crystal	space group	theory	result
TlRhTe<sub>2</sub>	P-3m1	r2SCAN+rVV10	volumetric mass density 8.69 g/cm3; energy above the lowest-energy combination of other phases 2 meV/atom; cohesive energy of the solid 3.70 eV/atom; DOS at the Fermi level 0.28 per eV per atom
SrAcAlO4	Cmcm	r²SCAN	ε<sub>∞</sub> 3.89; lowest Γ-point optical vibrational wavenumber 94 cm^-1; highest Γ-point phonon frequency including LO–TO splitting 714 cm^-1; mean infrared-active phonon frequency 215 cm^-1